First-principles data

AgBHg2S4 (#31) by DFT-r2SCAN (remark: without LO-TO splitting) -> highest zone-center phonon frequency 623 cm-1
InPd2SbTi2 (#122) by DFT-r2SCAN (remark: without LO-TO splitting) -> highest zone-center phonon frequency 242 cm-1
Mn2TiS4 (C2/m) by DFT-r2SCAN (remark: without LO-TO splitting) -> highest zone-center phonon frequency 356 cm-1
BrSSb (#62) by r²SCAN+rVV10 (remark: without LO-TO splitting) -> highest zone-center phonon frequency 326 cm-1
Ba6Zn7F26 (C2/m) by DFT-r2SCAN (remark: has imaginary modes; without LO-TO splitting) -> highest zone-center phonon frequency 495 cm-1
Al2F2O8P2Sr (#19) by DFT-r2SCAN (remark: without LO-TO splitting) -> highest zone-center phonon frequency 1163 cm-1
TmHg (Pm-3m) by DFT-r2SCAN (remark: without LO-TO splitting) -> highest zone-center phonon frequency 82 cm-1
As2K3NdS8 (#15) by r²SCAN+rVV10 (remark: without LO-TO splitting) -> highest zone-center phonon frequency 456 cm-1
keithconnite (Pd20Te7) by DFT-r2SCAN (remark: without LO-TO splitting) -> highest zone-center phonon frequency 184 cm-1
GaNiO3 (#2) by r²SCAN+U (remark: without LO-TO splitting) -> highest zone-center phonon frequency 693 cm-1
As2LaO8Sc (#164) by DFT-r2SCAN (remark: has imaginary modes; without LO-TO splitting) -> highest zone-center phonon frequency 956 cm-1
CdZnO2 (P3m1) by DFT-r2SCAN (remark: without LO-TO splitting) -> highest zone-center phonon frequency 548 cm-1
FMgSbSr (#129) by DFT-r2SCAN (remark: without LO-TO splitting) -> highest zone-center phonon frequency 304 cm-1
LaNiB3O7 (Cmme) by r²SCAN+U (remark: without LO-TO splitting) -> highest zone-center phonon frequency 1169 cm-1
BeO6P2 (#20) by DFT-r2SCAN (remark: has imaginary modes; without LO-TO splitting) -> highest zone-center phonon frequency 1406 cm-1
InO4Sb (#65) by DFT-r2SCAN (remark: without LO-TO splitting) -> highest zone-center phonon frequency 764 cm-1
ordered Hf0.5Zr0.5Se0.5S2.5 (#6) by r²SCAN+rVV10 (remark: without LO-TO splitting) -> highest zone-center phonon frequency 529 cm-1
Ba5Hf4S13 (#139) by r²SCAN+rVV10 (remark: without LO-TO splitting) -> highest zone-center phonon frequency 422 cm-1
Ba2PtH6 (Cmce) by DFT-r2SCAN (remark: without LO-TO splitting) -> highest zone-center phonon frequency 2041 cm-1
MgO6PdTe (#163) by DFT-r2SCAN (remark: without LO-TO splitting) -> highest zone-center phonon frequency 698 cm-1
C2GaZr3 (#194) by DFT-r2SCAN (remark: without LO-TO splitting) -> highest zone-center phonon frequency 595 cm-1
Ni(NO3)2 (Pa-3) by r²SCAN+U (remark: without LO-TO splitting) -> highest zone-center phonon frequency 1481 cm-1
Ag2PdF6 (P42/mnm) by DFT-r2SCAN (remark: has imaginary modes; without LO-TO splitting) -> highest zone-center phonon frequency 549 cm-1
KLaP4O12 (P21) by DFT-r2SCAN (remark: without LO-TO splitting) -> highest zone-center phonon frequency 1321 cm-1